{"formula": "a-InGaZnO4 model prepared by cooling at 270 K/ps", "case": "Ga atom (bonded to 5 O at 1.89 to 2.09 Å), pristine, quenched model 4", "xc": "r2SCAN with semicore states", "remark": "such values missed their lab check; a learned potential made the glass", "quadrupole coupling C_Q of ⁷¹Ga [MHz]": 17.3}